Simulation summary

formula; symmetry; case; theory; calculated energy gap [eV]
orthorhombic In4P2AsSb; Pmm2; ε_[010] = +1.5%, uniaxial; DFT (PBE); 0.0
trigonal Hf2ZrO6; P-3m1; -; hybrid DFT (HSE06); 5.3
CdSc2O4; Fd-3m; -; DFT (PBE); 2.9
YSc2GaN4; I-4m2; -; DFT (PBE); 0.6
Hg2NCl; R3m; at 2 GPa; HSEsol; 0.0
monoclinic SnGeSSe; P21/m; under biaxial strain of -1.5% in the (001) plane, other dimensions fixed; rev-vdW-DF2; 0.3
tetragonal Sr2HfSnO6; P4/mmm; at a pressure of 16 GPa; optB88-vdW; 3.5
orthorhombic Mg6Zn2Te7Se; Imm2; -; TPSS; 0.8
VMoO5; -; two-dimensional structure, uniaxial ΔL/L_0 = +2% along the in-plane direction orthogonal to a shortest lattice vector; DFT (r2SCAN); 0.6
Cd4Mg3ZnTe8; I-4m2; at 1.5 GPa; DFT (PBE); 1.4
monoclinic KNO2; Cm; -; WC; 2.4
YScInN3; Cm; -; PBEsol0; 2.7
tetragonal La2RuAlO6; P4/mmm; -; DFT (PBE); 0.0
W3GePb5; Fmm2; -; DFT (r2SCAN); 0.0
beta-SrCN2; -; -; DFT (PBEsol); 3.2
WMoO6; -; two-dimensional structure, uniaxial strain ε_xx = +1%, x ∥ shortest lattice vector; DFT (PBE); 1.2